Simulation summary

GaN(10-10) [P63mc]/GaS(0001) [P63/mmc] junction / r2SCAN+rVV10 / work of separation per unit area 0.367 J/m2 / shortest distance across the interface 3.20 angstrom / interfacial dipole 0.255 eV
Fm-3m LiCl(100) on Pnma CuSbS2(001) / r2SCAN+rVV10 / work of separation per unit area 0.289 J/m2 / shortest distance across the interface 2.89 angstrom / interfacial dipole 0.276 eV
K2Te(111) [Fm-3m]/ZrSiO4(100) [I41/amd] junction / r2SCAN+rVV10 / work of separation per unit area 0.343 J/m2 / shortest distance across the interface 2.57 angstrom / interfacial dipole -1.58 eV
ZnTe(110) [F-43m]/BaCu2Se2(001) [Pnma] junction / r2SCAN+rVV10 / work of separation per unit area 0.541 J/m2 / shortest distance across the interface 2.50 angstrom / interfacial dipole -0.682 eV